[HSE06-D3(BJ)//r2SCAN+rVV10] (001)-(2×1) surface of Si with a Ge surface layer one atom thick, clean away from the reaction site, reaction Si2H5* → SiH(SiH3)* + H* (decomposition of an adsorbed fragment; the group's H moves to a surface Ge atom that is two bonds from its site, and its Si atom bonds to a surface Ge atom that is two bonds from its site) at the two atoms of one dimer (Ge-Si2H5 and Ge-H), periodic surface cell, 2.36 nm² (remark: not checked against measurements; a state with two lone dangling bonds may have a lower, spin-polarized form): reaction energy = 0.17 eV
[optB88-vdW//rev-vdW-DF2] CHCC* → CH* + C2* on Si-terminated CoSi2(111) with 16.1 preadsorbed Si atoms/nm², cell cross-section 1.12 nm^2 (remark: not checked against measurements; the products may have a lower form, or attract): reaction energy (each species adsorbed separately) = 1.73 eV
[RPBE//rev-vdW-DF2] reaction between adsorbed NH3 and one iodine adatom giving surface-bound NH2 and HI on the Si-terminated (011) face of MnP-structured RhSi (axes chosen so that b < a < c) (remark: not checked against measurements): reaction energy (each species adsorbed separately) = 1.11 eV
[RPBE//rev-vdW-DF2] reaction RuCl2(CO)3* + O* → RuCl2(CO)2* + CO2* on the Ru(0001) surface (remark: this method puts whole depositions too far uphill): reaction energy (each species adsorbed separately) = 0.84 eV
[RPBE//rev-vdW-DF2] reaction Ir(acac)(CO)2* → Ir(acac)(CO)* + CO* on Al/Ir-terminated IrAl(110), acac: acetylacetonate (remark: this method puts whole depositions too far uphill): reaction energy (each species adsorbed separately) = -0.02 eV
[r2SCAN+rVV10] Ge(110) surface with H termination, reaction H(g) + H* → H2(g) (abstraction by a radical) at a surface Ge atom, periodic surface cell, 1.36 nm² (remark: not checked against measurements): reaction energy (from the separated reactants to the separated products) = -1.50 eV, reaction energy (from the separated reactants to the adsorbed products, before desorption) = -1.53 eV, desorption energy of the gaseous product = 0.03 eV
[rev-vdW-DF2//r2SCAN+rVV10] aminated monoclinic HfO2(001), with 3.8 bridging NH2 and 3.8 bridging OH per nm², etch step *Hf + *OH + HBr(g) → *Hf-Br + H2O(g) (HBr turning OH into H2O), 1.06 nm² cell (remark: not checked against measurements; other bonds change too; the surface is metastable, as it has a lower form): reaction energy (from the separated reactants to the separated products) = 0.74 eV, reaction energy (from the separated reactants to the adsorbed products, before desorption) = -1.27 eV, desorption energy of the gaseous product = 2.01 eV
[optB88-vdW//rev-vdW-DF2] dissociation step *CCCCC → *CCC + *C2 on the (111) facet of Al3Sc terminated by both Al and Sc (remark: not checked against measurements; the surface itself rearranges): reaction energy (each species adsorbed separately) = -0.36 eV